Calculated properties

| crystal | symmetry | method | remark | largest atomic magnetic moment [μ_B] | magnetisation μ0M [T] | spin polarization ratio at the Fermi energy (absolute value) [%] | E(lowest non-FM order) − E(FM) [meV per magnetic atom] |
|---|---|---|---|---|---|---|---|
| B2Cs3I9 | P-3m1 | r²SCAN+rVV10 | the magnetic order is undecided | 0.10 | 0.01 | 29 | 2.8 |